Calculated properties

compound; system; method; remark; result
Sb2Te3; recoiling Te atom, tetradymite structure, bonded to 3 Sb, 140-atom cell at 0 K, at r2SCAN+rVV10's lattice, kicked along [0.93 -1 0.07 -0.01], 36° from pointing at a bonded neighbour, on a line that passes 1.8 Å from the Sb atom 2.4 Å ahead, one trajectory after a recoil of 8.29 eV; r2SCAN; not checked against measurements; potential energy over the perfect crystal's (at the trajectory's highest frame) 6.47 eV
Hf(NMe2)4 adsorbed on fluorinated rutile GeO2(110), with 5.6 terminal F and 5.6 bridging F per nm²; coverage 0.93 per nm², intact; r2SCAN+rVV10; "the gap nearly closes, so it's sensitive to the cell and method; a lower structure may have been missed"; nonlocal dispersion term of the adsorption energy -0.92 eV
N on Si's site with added H near the interface of Si4O5N2 on Si(001); 7.3 Å into the Si from interface 1; r2SCAN; "one site in one model; the passivant doesn't stay bonded at the defect; this method missed its lab check"; "Si-H bond length (charge state 0) 1.473 Å; harmonic Si-H stretch wavenumber (charge state 0) 2259 cm-1; anharmonic Si-H stretch wavenumber (charge state 0) 2166 cm-1; harmonic Si-D stretch wavenumber (charge state 0) 1625 cm-1; anharmonic Si-D stretch wavenumber (charge state 0) 1578 cm-1"
In-Ga-Zn oxide (amorphous, 2:1:3 metal atomic ratio); O atom (bonded to 2 In, 1 Ga and 1 Zn at 1.98 to 2.25 Å), undefected host, quenched structure no. 5; r2SCAN with semicore states; "such values missed their lab check; a learned potential made the glass"; quadrupole coupling C_Q of ¹⁷O -2.14 MHz